When Nb3Ta5 (P4/mmm) (on the lattice of V3Ta5) is calculated with r2SCAN, the density of states N(E) averaged over approximately E_F ± 0.2 eV is 1.180 states/eV per atom.

When cubic Laves phase Co2Ta is calculated with PBEsol, the density of states N(E) averaged over approximately E_F ± 0.2 eV is 1.397 states/eV per atom, the spin polarization near the Fermi level is -18.03 % and the largest local spin magnetic moment μ_spin is 0.319 μB.

We ran r2SCAN on NiCN2 (P63/mmc) (remark: not the ground state; doubtful) and found that its density of states N(E) averaged over approximately E_F ± 0.2 eV is 0.339 states/eV per atom.

We ran r2SCAN on 1T-palladium diselenide (No. 164) and found that its density of states N(E) averaged over approximately E_F ± 0.2 eV is 0.390 states/eV per atom and its average v_F is 5.818 10⁵ m/s.

We ran BEEF-vdW on Nb3Ti2Mo2 (R-3m) (on the lattice of Nb3W2Mo2) and found that its density of states N(E) averaged over approximately E_F ± 0.2 eV is 1.179 states/eV per atom.

We ran LDA on Cu3Ag4Co (No. 156) (+0.75% biaxial strain parallel to (10-10)) and found that its density of states N(E) averaged over approximately E_F ± 0.2 eV is 0.554 states/eV per atom, its spin polarization near the Fermi level is -46.40 % and its largest local spin magnetic moment μ_spin is 1.734 μB.

When InAg2SbSe4 (No. 119) (+1% biaxial strain parallel to (001)) is calculated with MS-B86bl, the density of states N(E) averaged over approximately E_F ± 0.2 eV is 0.257 states/eV per atom.

We ran LDA on LaCaSe2 (No. 123) (+1.5% biaxial strain in (001), no Poisson relaxation) and found that its density of states N(E) averaged over approximately E_F ± 0.2 eV is 0.305 states/eV per atom, its average v_F is 8.069 10⁵ m/s, its energy difference ΔE with respect to the unstrained lattice is 6.759 meV/atom and its average in-plane stress (σ_xx + σ_yy)/2 (tensile > 0) is 2.636 GPa.

We ran r2SCAN on Y2Co4Si3P (P4mm) (-2% uniaxial strain along [110]) and found that its density of states N(E) averaged over approximately E_F ± 0.2 eV is 0.465 states/eV per atom, its spin polarization near the Fermi level is 21.87 %, its largest local spin magnetic moment μ_spin is 0.598 μB, its energy difference ΔE with respect to the unstrained lattice is 4.458 meV/atom and its uniaxial stress (tension positive) is -5.038 GPa.

When Zn2Ni4Y3 (No. 12) (at the lattice parameters of Sc3Ni4Zn2) is calculated with r2SCAN+rVV10, the density of states N(E) averaged over approximately E_F ± 0.2 eV is 0.458 states/eV per atom.

We ran PBEsol on Cu2AuGeTe4 (No. 121) (+2% biaxial strain parallel to (001)) and found that its density of states N(E) averaged over approximately E_F ± 0.2 eV is 0.467 states/eV per atom, its energy difference ΔE with respect to the unstrained lattice is 3.582 meV/atom and its average in-plane stress (σ_xx + σ_yy)/2 (tensile > 0) is 1.041 GPa.

We ran PBEsol on Li3RhLa4 (No. 25) (at the lattice parameters of La4RhCu3) and found that its density of states N(E) averaged over approximately E_F ± 0.2 eV is 0.992 states/eV per atom, its isotropic shear modulus μ (Hill approximation) is 5.73 GPa, its Hill-averaged Young's modulus is 16.37 GPa, its isotropic Poisson ratio (VRH) is 0.428, its longitudinal sound velocity v_l (polycrystalline) is 2.759 km/s and its transverse elastic wave velocity in the polycrystal is 0.979 km/s.

We ran r2SCAN+SOC on LiPtSr2 (No. 160) (at the lattice parameters of Sr2PtZn) and found that its density of states N(E) averaged over approximately E_F ± 0.2 eV is 0.640 states/eV per atom.

When SnSeHBr (R3m) is calculated with rev-vdW-DF2, the density of states N(E) averaged over approximately E_F ± 0.2 eV is 0.647 states/eV per atom and the average v_F is 3.346 10⁵ m/s.

When Cu2W3Ta (No. 65) is calculated with MVS, the density of states N(E) averaged over approximately E_F ± 0.2 eV is 0.674 states/eV per atom.

We ran PBEsol on La2NBi (No. 129) and found that its density of states N(E) averaged over approximately E_F ± 0.2 eV is 0.143 states/eV per atom.

We ran HSE06 on In2AgMnTe4 (No. 121) (+3% biaxial strain in (001), no Poisson relaxation) and found that its density of states N(E) averaged over approximately E_F ± 0.2 eV is 0.313 states/eV per atom, its spin polarization near the Fermi level is -50.08 % and its largest local spin magnetic moment μ_spin is 4.494 μB.

When Hf2Ge (No. 140) (+1.6% biaxial strain in (110), no Poisson relaxation) is calculated with HISS+SOC (remark: doubtful), the density of states N(E) averaged over approximately E_F ± 0.2 eV is 0.345 states/eV per atom.

We ran r2SCAN on Ni3Pb4 (R-3m) and found that its density of states N(E) averaged over approximately E_F ± 0.2 eV is 0.502 states/eV per atom.

We ran HISS on Ga3Co4Cr (No. 123) and found that its density of states N(E) averaged over approximately E_F ± 0.2 eV is 0.353 states/eV per atom, its spin polarization near the Fermi level is -36.91 % and its largest local spin magnetic moment μ_spin is 2.437 μB.

When RuTiSc (No. 189) is calculated with PBEsol, the density of states N(E) averaged over approximately E_F ± 0.2 eV is 1.163 states/eV per atom.

When NiHfSiAs (No. 129) is calculated with r2SCAN, the density of states N(E) averaged over approximately E_F ± 0.2 eV is 0.544 states/eV per atom, the spin polarization near the Fermi level is -60.96 % and the largest local spin magnetic moment μ_spin is 0.365 μB.

We ran r2SCAN+rVV10 on ordered PtCoGe0.5Si1.5 (No. 6) and found that its density of states N(E) averaged over approximately E_F ± 0.2 eV is 0.200 states/eV per atom.

We ran HSE06 on ordered InP0.25Sb0.75 (No. 160) (-1.5% uniaxial strain parallel to [0001]) and found that its density of states N(E) averaged over approximately E_F ± 0.2 eV is 0.025 states/eV per atom.

We ran HSE06 on Lu4NO3 (Pm-3m) (on the lattice of Sc4NO3) and found that its density of states N(E) averaged over approximately E_F ± 0.2 eV is 0.179 states/eV per atom, its isotropic shear modulus μ (Hill approximation) is 168.5 GPa, its Hill-averaged Young's modulus is 435.5 GPa, its single-crystal elastic constant C11 is 793.9 GPa, its single-crystal elastic constant C12 is 127.5 GPa and its single-crystal elastic constant C44 is 102.8 GPa.

We ran r2SCAN+D3(BJ) on Hf3Te2 (No. 139) and found that its density of states N(E) averaged over approximately E_F ± 0.2 eV is 0.391 states/eV per atom.

We ran PBEsol on A15 AuZr3 and found that its density of states N(E) averaged over approximately E_F ± 0.2 eV is 1.066 states/eV per atom.

When Cu3Ag2In (C2) (on the lattice of Ag2Au3In) is calculated with optPBE-vdW, the density of states N(E) averaged over approximately E_F ± 0.2 eV is 0.347 states/eV per atom.

When AlPd7 (No. 139) is calculated with LAK, the density of states N(E) averaged over approximately E_F ± 0.2 eV is 1.004 states/eV per atom.

We ran LDA on TlIr2Sc4 (No. 166) and found that its density of states N(E) averaged over approximately E_F ± 0.2 eV is 0.586 states/eV per atom.

When In2ZnZr3 (No. 123) is calculated with r2SCAN, the density of states N(E) averaged over approximately E_F ± 0.2 eV is 0.657 states/eV per atom, the isotropic shear modulus μ (Hill approximation) is 49.42 GPa, the Hill-averaged Young's modulus is 128.0 GPa, the single-crystal elastic constant C11 is 152.1 GPa, the single-crystal elastic constant C12 is 77.56 GPa and the single-crystal elastic constant C13 is 82.25 GPa.

When platinum (Pt) (No. 166) (+2% biaxial strain in (0001), no Poisson relaxation) is calculated with PBEsol, the density of states N(E) averaged over approximately E_F ± 0.2 eV is 1.999 states/eV per atom, the average v_F is 3.171 10⁵ m/s, the energy difference ΔE with respect to the unstrained lattice is 23.40 meV/atom and the average in-plane stress (σ_xx + σ_yy)/2 (tensile > 0) is 11.28 GPa.